Within optB88-vdW//rev-vdW-DF2, the surface reaction Si₃H₈(ads) → SiH₃SiH₂SiH₂(ads) + H(ads) on C49-TiSi₂(021) with Si termination (lattice parameters a < c < b) (remark: the same calculation in rev-vdW-DF2 missed its lab check; the barrier may be too low, as DFT didn't follow the whole path) is found to have an E_a,app (from the gas-phase reactant) of -0.60 eV.

Within LC-ωPBE-D3(BJ)/SMD//B3LYP-D4, the breaking of the Si-N bond in a cluster model of SiCN, Si(NH₂)₃-N(CH₃)SiH₃, on reaction with OH⁻ in the aqueous phase (associative pathway, 3 additional explicit waters, etchant concentration 1 mol/L) (remark: this method missed its lab check; the change with temperature is unreliable; ωB97M-V's Si-N barriers are far below those from measured etch rates) is found to have a log10 of the Eyring rate constant per bond (s⁻¹) at 80 °C and 1 M etchant of 0.8.

Within PBEsol ΔSCF on r2SCAN+rVV10 geometries, a C atom (in C10H24MoN3; bonded to N and 3 C; one of 2 alike) of the adsorbed product of the step O-H* + Mo(NtBu)2(NMe2)2 → O-Mo(NtBu)2(NMe2)* + HNMe2 on hydroxylated (0001) surface of α-Al₂O₃ with a bridging OH density of 15.3 nm⁻² (surface concentration Γ = 0.73 nm⁻²) (remark: not checked against measurements; the product may have lower forms) is found to have a core-level C 1s binding-energy shift (relative to C bonded to N and 3 C in gaseous Mo(NtBu)2(NMe2)2) of -0.52 eV.

Within scalar-relativistic r2SCAN, a single gas-phase pair of neutral Sc and Mo atoms (spin-polarized (unrestricted), lowest state found) is found to have a mean-square total spin ⟨S²⟩ at a distance of 1.2 Å of 0.75, a mean-square total spin ⟨S²⟩ at a distance of 1.3 Å of 0.75, a mean-square total spin ⟨S²⟩ at a distance of 1.4 Å of 0.75, a mean-square total spin ⟨S²⟩ at a distance of 1.5 Å of 0.75, a mean-square total spin ⟨S²⟩ at a distance of 1.6 Å of 0.76 and a mean-square total spin ⟨S²⟩ at a distance of 1.8 Å of 3.82.

N adsorbed on clean Cu(110), coverage 8.4 nm⁻² (A = 0.72 nm² per surface cell) was studied in r2SCAN+rVV10 (remark: a rebuilt layer, which a real surface needn't reach; from a provisional projection), where its average N–Cu ICOHP of added N bonded to 4 Cu equals -3.46 eV and its mean nitrogen–copper bond order (ICOBI) for added nitrogen bound to 4 Cu equals 0.45.

Ga on N's site in wurtzite GaN in P63mc (charge +1, spin 3/2, about C3v symmetry, nucleus: Ga with 4 Ga at 2.33 to 2.34 Å, part of the defect and with the most spin) was studied in hybrid DFT (HSE06), where its nuclear quadrupole coupling constant (NQCC) of gallium-69 equals -0.72 MHz, its Voronoi atomic spin population ρ equals 1.085 electrons, its l = 1 component of the spin population in the atom's PAW sphere equals 0.749 electrons and its integrated d spin density inside the atomic PAW sphere equals 0.008 electrons.

*C₂H₆ → *C₂H₅ + *H over Mo(321) was studied in rev-vdW-DF2, where its stretched C-H bond length in the TS geometry (bond breaking) equals 1.38 Å, its absolute value of the transition-state imaginary frequency, frozen slab equals 765 1/cm, its net charge on the adsorbate at the saddle point (Bader partitioning) equals -0.27 e and its ΔE_ZPE‡ for the forward reaction equals -0.15 eV.

A free-standing [110] NW (diameter 1.26 nm) of cubic platinum in Fm3̄m, #225 (23-atom repeat unit, axial transport at 300 K) was studied in DFT-PBEsol (remark: not checked against measurements), where its ballistic conductance at E − E_F = -0.2 eV equals 21.0 G₀, its ballistic conductance at E − E_F = -0.1 eV equals 23.5 G₀, its ballistic conductance at E − E_F = +0.1 eV equals 21.7 G₀ and its ballistic conductance at E − E_F = +0.2 eV equals 21.8 G₀.

One H2O molecule in amorphous SiOCN network in which 11% of the atoms are hydrogen (simulation cell Si₄₀O₄₀N₁₈C₁₀H₁₄) was studied in transition-state theory on r2SCAN on r2SCAN+rVV10 geometries (remark: not checked against measurements; the glass is a bond-switching model; for the intact gas, which may also react with the glass; uncertain by an order of magnitude or more; a real film may be far more permeable; in some cells the top is approximate, as no saddle converged), where its median log10 gas permeability over 5 cells (mol·m⁻¹·s⁻¹·Pa⁻¹, dilute limit, 200 °C) equals -18.5 and its median log10 gas permeability over 5 cells (mol·m⁻¹·s⁻¹·Pa⁻¹, dilute limit, 400 °C) equals -17.4.

An O atom (bonded to 2 In and 1 Ga; 2.99 Å from the defect) at an O vacancy holding one H (charge +1; as H on metal; the missing O was bonded to 2 In and 1 Ga; nearest metals Ga at 1.9 Å, In at 2.1 Å, In at 2.5 Å, Ga at 3.5 Å and In at 3.5 Å) in amorphous InGaZnO₄ quenched at 270 K/ps was studied in LAK on r2SCAN geometries (remark: such values missed their lab check; a learned potential made the glass), where its ¹⁷O quadrupolar coupling constant C_Q equals 5.64 MHz.

(cyclopentadienyl)tris(dimethylamido)hafnium adsorbed on Cu₂O(100) with bridging OH at an areal density of 5.6/nm², standing in for copper's native oxide (1.43 nm² periodic slab, gas held at 10 Pa) was studied in transition-state theory on HSE06-D3(BJ)//r2SCAN+rVV10 (remark: not checked against measurements), where its log10 θ_eq of the intact molecule at 250 °C, neglecting reactions equals -3.5.

Within DFT (r2SCAN), an O atom (bonded to 3 In and 1 Ga; 2.78 Å from the defect) at an O vacancy holding one H (charge -1; as H on metal; the missing O was bonded to 3 In and 1 Ga; nearest metals Ga at 1.6 Å, In at 1.7 Å, In at 2.3 Å, In at 2.5 Å and Ga at 3.7 Å) in a-In–Ga–Zn–O with cation ratio In:Ga:Zn = 3:2:1 (remark: not checked against measurements; a learned potential made the glass; it may ionize in a larger cell; metals trap two of the electrons, and in HSE06 such forms are almost never as stable as charge +1; without the cell's charged background, about 0.2 eV higher per unit of positive charge; with the core hole its sign may differ) is found to have an initial-state chemical shift of the O 1s binding energy from its mean in the defect-free film of -0.46 eV and a change in the atom's initial-state O 1s binding energy on introducing the defect of -0.22 eV.

Within DFT (r2SCAN), Si dissolved in orthorhombic molybdenum mononitride in Pnma, #62 (rich limits from the elemental reference phases or the onset of spontaneous vacancy formation, neglecting secondary compound phases) (remark: not checked against measurements; the perfect host can distort, which makes this less sure; this route is in doubt) is found to have an activation energy for interstitial diffusion at equilibrium under Mo-rich conditions, referenced to the most stable site of 6.34 eV and an activation energy for interstitial diffusion at equilibrium under N-rich conditions, referenced to the most stable site of 7.37 eV.

perovskite SrTiO3 with 3 Ba for Sr in 4 formula units (lowest arrangement found, (001) film clamped to the lattice of LaNiO3, space group P4mm, pseudocubic axes a ≤ b) was studied in r2SCAN+rVV10 (remark: not checked against measurements; for one orientation of the dopants; omits the quantum motion that keeps real SrTiO3 non-polar; includes local shifts around the defects), where its average Ti polar off-centering along a equals 0.000 Å, its polar displacement parallel to b averaged over titanium sites equals 0.000 Å and its average Ti polar off-centering along c equals 0.301 Å.

Within hybrid DFT (HSE06), gadolinium-doped wurtzite Ga₀.₇₅Sc₀.₂₅N (12.5% of cation sites) (fully relaxed, single Ga₃₀Sc₁₂Gd₆N₄₈ SQS) (remark: not checked against measurements) is found to have an a lattice parameter of 3.371 Å and a unit-cell dimension along the c axis of 5.225 Å.

an N interstitial at the Σ9 (221)/[11̄0] symmetric tilt GB in CsCl-type RuAl (one segregated atom for every 0.80 nm² of boundary) was studied in RPBE (remark: not checked against measurements), where its change in Griffith work of interfacial separation per solute atom (Rice-Wang, negative if embrittling), solute at the energetically preferred site on either fracture surface equals -1.08 eV.